Relaxed structures from a DFT study of the reaction (O)2Ti(NMe2)2* + H2O → (O)2Ti(NMe2)(OH)* + HNMe2 (co-reactant's ligand exchange; following O-H* + Ti(NMe2)4 → O-Ti(NMe2)3* + HNMe2 and then O-H* + O-Ti(NMe2)3* → (O)2Ti(NMe2)2* + HNMe2; the grafted Ti is bonded to two O of the surface) on hydroxylated anatase TiO2(001), with 4.7 terminal OH per nm²

They can include metastable forms and reference structures, such as a clean host or a free molecule. Learned potentials proposed many of the starting structures, and made any amorphous part.

A slab (C4H24N2O79Ti37), relaxed in r2SCAN+rVV10 with the first 63 atoms held:
146
Lattice="11.3252 0 0 0 11.3252 0 0 0 27.5" pbc="T T F"
H 8.209 0.358 6
H 1.219 0.565 6.51
H 5.074 3.08 6.616
O 7.602 0.597 6.709
H 11.316 2.146 6.725
O 0.296 0.587 6.818
O 3.492 0.589 6.821
H 3.692 1.567 6.768
H 7.426 2.144 6.76
O 11.254 3.138 6.788
O 4.137 3.077 6.883
O 7.269 3.125 6.881
O 0.017 5.879 7.621
O 3.733 5.895 7.627
O 7.56 5.909 7.598
O 11.28 9.149 7.622
O 3.805 9.166 7.598
O 7.571 9.197 7.658
Ti 11.31 4.165 8.206
Ti 3.755 10.856 8.22
Ti 7.536 10.867 8.233
Ti 3.772 4.221 8.28
Ti 7.527 4.213 8.252
Ti 11.322 10.812 8.269
Ti -0.001 7.499 8.414
Ti 3.772 7.538 8.405
Ti 7.549 7.511 8.417
O 9.453 11.131 8.65
O 5.666 11.151 8.643
O 1.91 3.917 8.657
O 9.411 4.004 8.693
O 5.644 4.198 8.778
O 5.663 7.532 8.775
O 9.434 7.519 8.785
O 1.884 7.566 8.78
O 1.871 10.9 8.752
O 3.765 3.738 10.233
O 7.541 3.722 10.218
O 11.323 3.737 10.187
O 7.551 11.246 10.197
O 11.315 11.25 10.237
O 3.781 11.277 10.204
O 3.774 7.502 10.328
O 7.546 7.479 10.333
O 11.324 7.494 10.337
Ti 1.874 3.714 10.639
Ti 9.431 3.734 10.633
Ti 5.655 11.305 10.639
Ti 9.438 11.298 10.65
Ti 5.659 3.75 10.664
Ti 1.887 7.501 10.727
Ti 5.658 7.518 10.728
Ti 9.437 7.51 10.728
Ti 1.89 11.271 10.658
O 1.876 1.839 11.058
O 5.665 1.846 11.06
O 9.434 1.844 11.06
O 1.883 5.615 11.093
O 5.657 5.632 11.125
O 9.435 5.617 11.103
O 1.894 9.389 11.119
O 5.66 9.404 11.093
O 9.427 9.398 11.096
O 5.638 11.291 12.613
O 9.448 11.291 12.63
O 1.888 3.724 12.673
O 5.661 3.728 12.69
O 9.419 3.725 12.683
O 1.877 7.51 12.669
O 5.658 7.519 12.7
O 9.438 7.508 12.688
O 1.885 11.289 12.651
Ti 1.876 9.412 13.043
Ti 5.652 9.415 13.029
Ti 9.444 9.412 13.03
Ti 5.648 1.836 13.089
Ti 1.891 1.856 13.102
Ti 9.429 1.854 13.098
Ti 1.867 5.611 13.097
Ti 5.659 5.589 13.114
Ti 9.449 5.594 13.122
O 3.766 9.41 13.436
O 7.547 9.434 13.417
O 11.323 9.39 13.444
O 3.767 1.848 13.539
O 7.543 1.823 13.503
O 11.323 1.829 13.537
O 3.781 5.624 13.54
O 11.321 5.572 13.536
O 7.534 5.639 13.559
O 5.659 1.487 15.006
O 9.426 1.599 15.048
O 1.9 6.067 14.99
O 1.881 9.4 15.003
O 9.43 9.413 14.978
O 5.662 9.463 14.977
O 1.882 1.628 15.061
O 5.644 5.762 15.139
O 9.428 5.876 15.073
Ti 7.547 9.417 15.332
Ti 3.769 9.419 15.355
Ti 11.319 9.398 15.38
Ti 0.006 1.412 15.495
Ti 3.778 1.4 15.531
Ti 7.527 1.367 15.474
Ti 0.018 6.094 15.542
Ti 3.766 6.098 15.483
Ti 7.55 6.075 15.513
O 3.836 7.769 16.135
O 7.519 7.762 16.109
O 11.282 7.817 16.227
O 3.749 11.034 16.176
O 7.59 11.024 16.18
O 11.297 11.071 16.154
O 0.21 4.994 16.841
O 7.454 2.431 16.885
O 3.875 2.45 16.945
H 0.125 3.525 16.885
O 3.371 4.977 16.908
O 11.285 2.51 16.953
H 3.754 3.44 16.975
O 7.667 5.118 17.049
H 2.41 4.947 17.078
H 10.237 2.278 17.981
Ti 7.998 3.708 18.09
H 10.342 5.013 18.212
H 9.011 1.344 18.279
H 8.744 6.745 18.401
O 9.405 2.17 18.591
N 9.656 4.927 18.982
H 4.755 4.599 19.192
H 6.1 5.747 19.177
C 9.191 6.297 19.286
H 5.242 2.188 19.387
N 6.667 3.739 19.39
C 5.736 4.825 19.628
H 10.03 6.916 19.617
H 6.909 1.665 19.676
C 6.185 2.457 19.878
H 10.891 3.464 19.88
C 10.378 4.383 20.148
H 8.447 6.257 20.083
H 11.112 5.108 20.511
H 5.606 4.987 20.706
H 9.668 4.167 20.948
H 6.027 2.495 20.963

A slab (C4H24N2O79Ti37), relaxed in r2SCAN+rVV10 with the first 63 atoms held:
146
Lattice="11.3252 0 0 0 11.3252 0 0 0 27.5" pbc="T T F"
H 8.209 0.358 6
H 1.219 0.565 6.51
H 5.074 3.08 6.616
O 7.602 0.597 6.709
H 11.316 2.146 6.725
O 0.296 0.587 6.818
O 3.492 0.589 6.821
H 3.692 1.567 6.768
H 7.426 2.144 6.76
O 11.254 3.138 6.788
O 4.137 3.077 6.883
O 7.269 3.125 6.881
O 0.017 5.879 7.621
O 3.733 5.895 7.627
O 7.56 5.909 7.598
O 11.28 9.149 7.622
O 3.805 9.166 7.598
O 7.571 9.197 7.658
Ti 11.31 4.165 8.206
Ti 3.755 10.856 8.22
Ti 7.536 10.867 8.233
Ti 3.772 4.221 8.28
Ti 7.527 4.213 8.252
Ti 11.322 10.812 8.269
Ti -0.001 7.499 8.414
Ti 3.772 7.538 8.405
Ti 7.549 7.511 8.417
O 9.453 11.131 8.65
O 5.666 11.151 8.643
O 1.91 3.917 8.657
O 9.411 4.004 8.693
O 5.644 4.198 8.778
O 5.663 7.532 8.775
O 9.434 7.519 8.785
O 1.884 7.566 8.78
O 1.871 10.9 8.752
O 3.765 3.738 10.233
O 7.541 3.722 10.218
O 11.323 3.737 10.187
O 7.551 11.246 10.197
O 11.315 11.25 10.237
O 3.781 11.277 10.204
O 3.774 7.502 10.328
O 7.546 7.479 10.333
O 11.324 7.494 10.337
Ti 1.874 3.714 10.639
Ti 9.431 3.734 10.633
Ti 5.655 11.305 10.639
Ti 9.438 11.298 10.65
Ti 5.659 3.75 10.664
Ti 1.887 7.501 10.727
Ti 5.658 7.518 10.728
Ti 9.437 7.51 10.728
Ti 1.89 11.271 10.658
O 1.876 1.839 11.058
O 5.665 1.846 11.06
O 9.434 1.844 11.06
O 1.883 5.615 11.093
O 5.657 5.632 11.125
O 9.435 5.617 11.103
O 1.894 9.389 11.119
O 5.66 9.404 11.093
O 9.427 9.398 11.096
O 1.888 11.288 12.641
O 5.653 11.295 12.623
O 9.445 11.289 12.618
O 1.892 3.73 12.675
O 5.661 3.736 12.689
O 9.418 3.732 12.682
O 1.867 7.508 12.683
O 5.655 7.521 12.692
O 9.438 7.509 12.693
Ti 1.872 9.409 13.042
Ti 5.652 9.42 13.027
Ti 9.444 9.411 13.03
Ti 1.888 1.84 13.109
Ti 5.664 1.847 13.095
Ti 9.46 1.844 13.094
Ti 1.873 5.594 13.097
Ti 5.653 5.6 13.109
Ti 9.418 5.585 13.12
O 3.765 9.439 13.431
O 7.548 9.438 13.415
O 11.321 9.454 13.447
O 7.553 1.841 13.509
O 0.005 1.887 13.52
O 3.788 1.86 13.539
O 3.767 5.654 13.533
O 11.307 5.631 13.551
O 7.531 5.65 13.559
O 1.905 1.493 15.02
O 5.688 1.536 15.033
O 9.427 1.456 15.001
O 1.881 5.884 15.044
O 1.88 9.353 15.001
O 5.66 9.37 14.973
O 9.43 9.373 14.98
O 5.625 5.768 15.116
O 9.424 5.767 15.114
Ti 3.768 9.394 15.347
Ti 7.546 9.375 15.327
Ti 11.318 9.398 15.383
Ti 7.561 1.339 15.456
Ti 0.012 1.377 15.522
Ti 3.785 1.373 15.51
Ti -0.001 6.05 15.512
Ti 7.524 6.041 15.547
Ti 3.769 6.065 15.499
O 3.785 7.731 16.128
O 7.549 7.737 16.133
O 7.541 10.997 16.147
O 11.278 7.713 16.158
O 3.795 10.999 16.165
O 11.311 10.972 16.227
O 11.296 2.52 16.779
O 3.82 2.432 16.914
O 7.674 2.391 16.925
H 0.147 3.929 16.866
H 3.773 3.428 16.969
O 0.144 4.969 16.988
O 3.502 4.98 16.989
O 7.489 5.104 17.056
H 2.572 4.984 17.266
H 10.379 5.074 18.019
Ti 8.029 3.679 18.1
H 8.763 0.603 18.183
H 10.327 2.368 18.25
H 9.128 5.957 18.325
O 9.534 5.127 18.612
H 6.086 1.608 19.037
N 9.603 2.37 18.991
C 9.139 0.975 19.133
H 4.786 2.761 19.323
N 6.728 3.566 19.426
H 9.962 0.335 19.465
C 5.797 2.474 19.631
H 5.354 5.136 19.707
H 8.34 0.933 19.875
H 7.054 5.592 19.896
H 10.695 3.782 20.12
C 6.328 4.797 20.081
C 10.226 2.812 20.25
H 10.978 2.089 20.579
H 5.771 2.187 20.691
H 9.458 2.895 21.022
H 6.258 4.655 21.166

A slab (C4H24N2O79Ti37), relaxed in r2SCAN+rVV10 with the first 63 atoms held:
146
Lattice="11.3252 0 0 0 11.3252 0 0 0 27.5" pbc="T T F"
H 8.209 0.358 6
H 1.219 0.565 6.51
H 5.074 3.08 6.616
O 7.602 0.597 6.709
H 11.316 2.146 6.725
O 0.296 0.587 6.818
O 3.492 0.589 6.821
H 3.692 1.567 6.768
H 7.426 2.144 6.76
O 11.254 3.138 6.788
O 4.137 3.077 6.883
O 7.269 3.125 6.881
O 0.017 5.879 7.621
O 3.733 5.895 7.627
O 7.56 5.909 7.598
O 11.28 9.149 7.622
O 3.805 9.166 7.598
O 7.571 9.197 7.658
Ti 11.31 4.165 8.206
Ti 3.755 10.856 8.22
Ti 7.536 10.867 8.233
Ti 3.772 4.221 8.28
Ti 7.527 4.213 8.252
Ti 11.322 10.812 8.269
Ti -0.001 7.499 8.414
Ti 3.772 7.538 8.405
Ti 7.549 7.511 8.417
O 9.453 11.131 8.65
O 5.666 11.151 8.643
O 1.91 3.917 8.657
O 9.411 4.004 8.693
O 5.644 4.198 8.778
O 5.663 7.532 8.775
O 9.434 7.519 8.785
O 1.884 7.566 8.78
O 1.871 10.9 8.752
O 3.765 3.738 10.233
O 7.541 3.722 10.218
O 11.323 3.737 10.187
O 7.551 11.246 10.197
O 11.315 11.25 10.237
O 3.781 11.277 10.204
O 3.774 7.502 10.328
O 7.546 7.479 10.333
O 11.324 7.494 10.337
Ti 1.874 3.714 10.639
Ti 9.431 3.734 10.633
Ti 5.655 11.305 10.639
Ti 9.438 11.298 10.65
Ti 5.659 3.75 10.664
Ti 1.887 7.501 10.727
Ti 5.658 7.518 10.728
Ti 9.437 7.51 10.728
Ti 1.89 11.271 10.658
O 1.876 1.839 11.058
O 5.665 1.846 11.06
O 9.434 1.844 11.06
O 1.883 5.615 11.093
O 5.657 5.632 11.125
O 9.435 5.617 11.103
O 1.894 9.389 11.119
O 5.66 9.404 11.093
O 9.427 9.398 11.096
O 5.642 11.295 12.62
O 9.456 11.288 12.623
O 1.893 3.724 12.673
O 5.659 3.728 12.691
O 9.419 3.724 12.683
O 1.873 7.509 12.67
O 5.656 7.52 12.698
O 9.434 7.508 12.69
O 1.885 11.289 12.654
Ti 1.874 9.412 13.042
Ti 5.651 9.416 13.027
Ti 9.443 9.41 13.03
Ti 5.658 1.84 13.099
Ti 9.442 1.848 13.09
Ti 1.898 1.857 13.104
Ti 1.86 5.611 13.098
Ti 5.654 5.592 13.113
Ti 9.436 5.591 13.123
O 3.764 9.41 13.432
O 7.547 9.436 13.413
O 11.321 9.384 13.446
O 0.009 1.829 13.531
O 3.775 1.836 13.547
O 7.553 1.819 13.506
O 3.774 5.629 13.54
O 11.312 5.572 13.537
O 7.526 5.64 13.556
O 9.445 1.549 15.021
O 5.676 1.562 15.033
O 1.892 6.054 14.997
O 1.881 9.397 15.002
O 9.429 9.44 14.98
O 5.658 9.459 14.971
O 1.886 1.649 15.069
O 5.635 5.78 15.131
O 9.411 5.867 15.08
Ti 3.768 9.424 15.348
Ti 7.545 9.436 15.327
Ti 11.317 9.394 15.38
Ti 0.011 1.4 15.496
Ti 3.787 1.416 15.539
Ti 7.556 1.391 15.478
Ti 0.007 6.088 15.537
Ti 3.76 6.104 15.481
Ti 7.536 6.094 15.518
O 3.827 7.776 16.132
O 7.52 7.784 16.106
O 11.27 7.811 16.226
O 3.759 11.047 16.163
O 7.553 11.046 16.164
O 0.007 11.064 16.158
O 0.164 4.994 16.843
O 7.625 2.509 16.857
H 0.066 3.516 16.886
O 3.382 4.985 16.915
O 3.864 2.449 16.973
O 11.233 2.501 16.952
H 3.76 3.44 16.993
H 2.422 4.948 17.079
O 7.59 5.183 17.08
H 10.216 2.311 17.995
Ti 8.018 3.773 18.099
H 10.155 5.372 18.109
H 8.329 6.872 18.507
O 9.469 2.359 18.72
N 9.573 5.225 18.948
H 5.285 2.087 19.249
H 4.753 4.474 19.238
H 6.062 5.657 19.33
C 8.958 6.516 19.319
N 6.685 3.654 19.393
H 6.964 1.569 19.474
H 9.73 7.263 19.527
H 9.924 2.466 19.559
H 11.204 4.06 19.597
C 5.721 4.692 19.704
C 6.227 2.321 19.759
C 10.516 4.804 19.996
H 8.35 6.38 20.215
H 11.117 5.651 20.34
H 6.07 2.257 20.844
H 5.574 4.767 20.789
H 9.972 4.399 20.854

A slab (C4H24N2O79Ti37), relaxed in r2SCAN+rVV10 with the first 63 atoms held:
146
Lattice="11.3252 0 0 0 11.3252 0 0 0 27.5" pbc="T T F"
H 8.209 0.358 6
H 1.219 0.565 6.51
H 5.074 3.08 6.616
O 7.602 0.597 6.709
H 11.316 2.146 6.725
O 0.296 0.587 6.818
O 3.492 0.589 6.821
H 3.692 1.567 6.768
H 7.426 2.144 6.76
O 11.254 3.138 6.788
O 4.137 3.077 6.883
O 7.269 3.125 6.881
O 0.017 5.879 7.621
O 3.733 5.895 7.627
O 7.56 5.909 7.598
O 11.28 9.149 7.622
O 3.805 9.166 7.598
O 7.571 9.197 7.658
Ti 11.31 4.165 8.206
Ti 3.755 10.856 8.22
Ti 7.536 10.867 8.233
Ti 3.772 4.221 8.28
Ti 7.527 4.213 8.252
Ti 11.322 10.812 8.269
Ti -0.001 7.499 8.414
Ti 3.772 7.538 8.405
Ti 7.549 7.511 8.417
O 9.453 11.131 8.65
O 5.666 11.151 8.643
O 1.91 3.917 8.657
O 9.411 4.004 8.693
O 5.644 4.198 8.778
O 5.663 7.532 8.775
O 9.434 7.519 8.785
O 1.884 7.566 8.78
O 1.871 10.9 8.752
O 3.765 3.738 10.233
O 7.541 3.722 10.218
O 11.323 3.737 10.187
O 7.551 11.246 10.197
O 11.315 11.25 10.237
O 3.781 11.277 10.204
O 3.774 7.502 10.328
O 7.546 7.479 10.333
O 11.324 7.494 10.337
Ti 1.874 3.714 10.639
Ti 9.431 3.734 10.633
Ti 5.655 11.305 10.639
Ti 9.438 11.298 10.65
Ti 5.659 3.75 10.664
Ti 1.887 7.501 10.727
Ti 5.658 7.518 10.728
Ti 9.437 7.51 10.728
Ti 1.89 11.271 10.658
O 1.876 1.839 11.058
O 5.665 1.846 11.06
O 9.434 1.844 11.06
O 1.883 5.615 11.093
O 5.657 5.632 11.125
O 9.435 5.617 11.103
O 1.894 9.389 11.119
O 5.66 9.404 11.093
O 9.427 9.398 11.096
O 1.879 11.287 12.642
O 5.656 11.292 12.615
O 9.439 11.293 12.624
O 1.897 3.733 12.678
O 5.663 3.736 12.688
O 9.406 3.734 12.682
O 1.87 7.511 12.673
O 5.661 7.517 12.699
O 9.443 7.508 12.692
Ti 1.868 9.412 13.042
Ti 5.658 9.416 13.027
Ti 9.45 9.411 13.032
Ti 1.86 1.849 13.098
Ti 5.672 1.837 13.091
Ti 9.433 1.843 13.109
Ti 1.87 5.608 13.096
Ti 5.664 5.59 13.113
Ti 9.438 5.583 13.118
O 3.766 9.434 13.429
O 7.55 9.455 13.413
O 11.323 9.452 13.449
O 3.775 1.845 13.518
O 7.538 1.864 13.523
O 11.316 1.889 13.521
O 11.313 5.614 13.544
O 3.791 5.651 13.545
O 7.534 5.674 13.577
O 1.9 1.499 15.016
O 5.657 1.461 15.01
O 9.408 1.473 15.021
O 1.894 5.994 14.997
O 1.887 9.326 15
O 5.662 9.381 14.969
O 9.429 9.355 14.979
O 9.432 5.756 15.107
O 5.65 5.657 15.176
Ti 3.769 9.367 15.338
Ti 7.55 9.381 15.322
Ti 3.765 1.331 15.444
Ti 11.319 9.388 15.395
Ti 7.538 1.335 15.508
Ti 11.318 1.372 15.527
Ti 3.773 6.041 15.493
Ti 7.557 6.019 15.542
Ti 0.01 6.059 15.533
O 3.842 7.706 16.123
O 7.519 7.699 16.079
O 3.775 10.989 16.143
O 11.282 7.731 16.189
O 7.549 10.967 16.175
O 11.316 10.965 16.23
O 11.303 2.512 16.777
H 3.525 3.434 16.822
O 7.476 2.357 16.94
O 3.824 2.47 16.856
H 0.204 3.955 16.859
O 3.314 4.941 16.94
O 0.292 4.979 16.923
H 2.354 5 17.12
O 7.678 5.136 17.171
H 4.938 2.731 17.798
H 9.948 2.834 17.822
Ti 7.493 3.747 18.213
O 5.552 3.132 18.52
H 8.739 0.974 18.598
N 9.428 2.963 18.711
H 5.021 3.78 18.995
H 10.341 4.813 19.135
C 9.301 1.608 19.282
H 10.292 1.173 19.436
H 7.968 6.392 19.356
H 11.287 3.395 19.612
C 10.277 3.814 19.562
N 7.306 4.498 19.984
H 8.786 1.662 20.244
C 7.661 5.877 20.266
H 9.851 3.866 20.563
H 6.807 6.419 20.696
H 6.587 2.775 20.945
H 8.484 5.936 20.993
C 6.888 3.799 21.176
H 6.035 4.301 21.658
H 7.693 3.759 21.926

A slab (C4H22N2O78Ti37), relaxed in r2SCAN+rVV10 with the first 63 atoms held:
143
Lattice="11.3252 0 0 0 11.3252 0 0 0 27.5" pbc="T T F"
H 8.209 0.358 6
H 1.219 0.565 6.51
H 5.074 3.08 6.616
O 7.602 0.597 6.709
H 11.316 2.146 6.725
O 0.296 0.587 6.818
O 3.492 0.589 6.821
H 3.692 1.567 6.768
H 7.426 2.144 6.76
O 11.254 3.138 6.788
O 4.137 3.077 6.883
O 7.269 3.125 6.881
O 0.017 5.879 7.621
O 3.733 5.895 7.627
O 7.56 5.909 7.598
O 11.28 9.149 7.622
O 3.805 9.166 7.598
O 7.571 9.197 7.658
Ti 11.31 4.165 8.206
Ti 3.755 10.856 8.22
Ti 7.536 10.867 8.233
Ti 3.772 4.221 8.28
Ti 7.527 4.213 8.252
Ti 11.322 10.812 8.269
Ti -0.001 7.499 8.414
Ti 3.772 7.538 8.405
Ti 7.549 7.511 8.417
O 9.453 11.131 8.65
O 5.666 11.151 8.643
O 1.91 3.917 8.657
O 9.411 4.004 8.693
O 5.644 4.198 8.778
O 5.663 7.532 8.775
O 9.434 7.519 8.785
O 1.884 7.566 8.78
O 1.871 10.9 8.752
O 3.765 3.738 10.233
O 7.541 3.722 10.218
O 11.323 3.737 10.187
O 7.551 11.246 10.197
O 11.315 11.25 10.237
O 3.781 11.277 10.204
O 3.774 7.502 10.328
O 7.546 7.479 10.333
O 11.324 7.494 10.337
Ti 1.874 3.714 10.639
Ti 9.431 3.734 10.633
Ti 5.655 11.305 10.639
Ti 9.438 11.298 10.65
Ti 5.659 3.75 10.664
Ti 1.887 7.501 10.727
Ti 5.658 7.518 10.728
Ti 9.437 7.51 10.728
Ti 1.89 11.271 10.658
O 1.876 1.839 11.058
O 5.665 1.846 11.06
O 9.434 1.844 11.06
O 1.883 5.615 11.093
O 5.657 5.632 11.125
O 9.435 5.617 11.103
O 1.894 9.389 11.119
O 5.66 9.404 11.093
O 9.427 9.398 11.096
O 1.879 11.275 12.618
O 5.643 11.304 12.637
O 9.453 11.3 12.634
O 1.891 3.719 12.677
O 5.674 3.733 12.69
O 9.404 3.725 12.683
O 1.878 7.498 12.694
O 5.634 7.526 12.684
O 9.463 7.513 12.687
Ti 1.873 9.396 13.043
Ti 5.642 9.425 13.022
Ti 9.462 9.414 13.026
Ti 1.864 1.823 13.08
Ti 5.655 1.867 13.097
Ti 9.456 1.855 13.112
Ti 1.884 5.584 13.126
Ti 5.647 5.617 13.113
Ti 9.439 5.593 13.111
O 0.004 9.432 13.449
O 3.761 9.419 13.434
O 7.549 9.42 13.387
O 3.781 1.835 13.521
O 7.534 1.794 13.542
O 11.321 1.88 13.524
O 7.545 5.672 13.517
O 3.771 5.613 13.566
O 11.317 5.606 13.565
O 1.904 1.334 14.953
O 1.886 9.4 15.008
O 5.662 9.393 14.961
O 9.43 9.42 14.969
O 9.424 1.626 15.072
O 5.643 1.731 15.114
O 1.883 5.835 15.082
O 9.408 5.833 15.074
O 5.678 5.887 15.061
Ti 7.549 9.424 15.283
Ti 3.768 9.389 15.353
Ti 11.322 9.398 15.395
Ti 0.026 1.37 15.544
Ti 3.755 1.371 15.467
Ti 7.552 1.408 15.493
Ti 11.32 6.039 15.544
Ti 3.776 6.058 15.55
Ti 7.542 6.133 15.475
O 7.564 7.8 16.096
O 3.845 11.034 16.145
O 7.514 11.062 16.085
O 11.288 7.732 16.165
O 3.788 7.762 16.157
O 11.284 10.973 16.246
O 0.308 2.478 16.798
O 3.311 2.503 16.862
H 0.176 3.928 16.853
H 2.34 2.524 17.005
H 3.695 4.036 16.988
O 11.281 4.933 16.95
O 3.851 5.022 16.983
O 7.616 2.326 17.088
O 7.484 5.224 17.062
Ti 7.572 3.787 18.067
H 10.092 4.332 18.161
H 10.081 2.069 18.874
N 9.47 4.08 18.953
H 9.105 6.121 19.301
H 6.046 1.649 19.401
H 4.527 2.555 19.426
N 6.27 3.738 19.413
H 4.607 5.03 19.505
H 6.175 5.837 19.518
C 10.014 2.872 19.605
C 5.555 2.536 19.805
C 9.468 5.252 19.849
C 5.634 4.959 19.879
H 11.016 3.07 19.993
H 10.481 5.459 20.203
H 9.36 2.582 20.429
H 8.817 5.059 20.702
H 5.52 2.446 20.898
H 5.617 4.99 20.977

A slab (C2H17NO79Ti37), relaxed in r2SCAN+rVV10 with the first 63 atoms held:
136
Lattice="11.3252 0 0 0 11.3252 0 0 0 27.5" pbc="T T F"
H 8.209 0.358 6
H 1.219 0.565 6.51
H 5.074 3.08 6.616
O 7.602 0.597 6.709
H 11.316 2.146 6.725
O 0.296 0.587 6.818
O 3.492 0.589 6.821
H 3.692 1.567 6.768
H 7.426 2.144 6.76
O 11.254 3.138 6.788
O 4.137 3.077 6.883
O 7.269 3.125 6.881
O 0.017 5.879 7.621
O 3.733 5.895 7.627
O 7.56 5.909 7.598
O 11.28 9.149 7.622
O 3.805 9.166 7.598
O 7.571 9.197 7.658
Ti 11.31 4.165 8.206
Ti 3.755 10.856 8.22
Ti 7.536 10.867 8.233
Ti 3.772 4.221 8.28
Ti 7.527 4.213 8.252
Ti 11.322 10.812 8.269
Ti -0.001 7.499 8.414
Ti 3.772 7.538 8.405
Ti 7.549 7.511 8.417
O 9.453 11.131 8.65
O 5.666 11.151 8.643
O 1.91 3.917 8.657
O 9.411 4.004 8.693
O 5.644 4.198 8.778
O 5.663 7.532 8.775
O 9.434 7.519 8.785
O 1.884 7.566 8.78
O 1.871 10.9 8.752
O 3.765 3.738 10.233
O 7.541 3.722 10.218
O 11.323 3.737 10.187
O 7.551 11.246 10.197
O 11.315 11.25 10.237
O 3.781 11.277 10.204
O 3.774 7.502 10.328
O 7.546 7.479 10.333
O 11.324 7.494 10.337
Ti 1.874 3.714 10.639
Ti 9.431 3.734 10.633
Ti 5.655 11.305 10.639
Ti 9.438 11.298 10.65
Ti 5.659 3.75 10.664
Ti 1.887 7.501 10.727
Ti 5.658 7.518 10.728
Ti 9.437 7.51 10.728
Ti 1.89 11.271 10.658
O 1.876 1.839 11.058
O 5.665 1.846 11.06
O 9.434 1.844 11.06
O 1.883 5.615 11.093
O 5.657 5.632 11.125
O 9.435 5.617 11.103
O 1.894 9.389 11.119
O 5.66 9.404 11.093
O 9.427 9.398 11.096
O 5.608 11.29 12.611
O 9.48 11.288 12.614
O 1.892 3.735 12.675
O 5.672 3.733 12.691
O 9.402 3.731 12.684
O 1.866 7.51 12.673
O 5.666 7.518 12.701
O 9.435 7.508 12.695
O 1.886 11.294 12.655
Ti 1.869 9.414 13.044
Ti 5.643 9.417 13.025
Ti 9.455 9.41 13.029
Ti 5.63 1.839 13.078
Ti 9.478 1.843 13.083
Ti 1.877 1.855 13.121
Ti 1.868 5.608 13.102
Ti 5.664 5.594 13.119
Ti 9.427 5.586 13.126
O -0.001 9.434 13.449
O 3.762 9.414 13.432
O 7.548 9.477 13.402
O 7.542 1.785 13.46
O 0.005 1.898 13.533
O 3.769 1.872 13.547
O 3.786 5.649 13.543
O 11.304 5.614 13.555
O 7.534 5.666 13.58
O 5.667 1.475 14.993
O 9.418 1.453 14.985
O 1.888 5.987 15.006
O 1.884 9.351 15.003
O 5.659 9.407 14.967
O 9.429 9.38 14.976
O 1.899 1.592 15.071
O 9.419 5.75 15.122
O 5.649 5.684 15.162
Ti 3.766 9.39 15.348
Ti 7.548 9.392 15.303
Ti 7.547 1.298 15.358
Ti 11.32 9.399 15.393
Ti 3.777 1.387 15.531
Ti 0.003 6.061 15.538
Ti 3.771 6.056 15.496
Ti 11.317 1.401 15.567
Ti 7.548 6.035 15.566
O 3.831 7.729 16.122
O 7.523 7.726 16.061
O 7.549 11 16.14
O 11.276 7.741 16.18
O 3.768 11.015 16.154
O 11.32 10.986 16.223
O 7.544 2.517 16.709
O 11.17 2.504 16.851
H 0.144 3.96 16.88
O 3.375 4.939 16.924
O 0.25 4.978 16.934
O 3.946 2.438 16.963
H 3.74 3.419 16.967
H 2.423 4.944 17.138
O 7.59 5.243 17.234
Ti 7.519 3.66 18.012
H 10.006 3.004 18.051
H 5.28 2.947 18.739
H 8.893 1.121 18.884
N 9.376 3.172 18.871
O 6.088 3.377 19.061
H 10.089 5.135 19.119
C 9.292 1.87 19.569
C 9.985 4.226 19.708
H 10.287 1.555 19.889
H 10.978 3.912 20.04
H 8.638 1.955 20.437
H 9.36 4.41 20.583
